Task: estimate the HSE06+D3 result for Au1 C2 N3 (space group Cmcm, orthorhombic).
Answer: computed electronic band gap 3.7 eV